We ran PBEsol on Ga4PAsSb2 [P3m1] and found that its volume is 24.9 Å3/atom.
When WRuO<sub>4</sub> [#65] (pressure: 8 GPa) is calculated with RPBE, the volume is 10.9 Å3/atom.
When Hf<sub>2</sub>ZrTiO<sub>8</sub> [#12] ((001) plane strained biaxially by -1.5%) is calculated with PET-OMAD-S+D3(BJ) (machine-learned potential), the volume is 11.6 Å3/atom.
When TaGe [#109] is calculated with PET-OMat-S (machine-learned potential), the volume is 18.1 Å3/atom.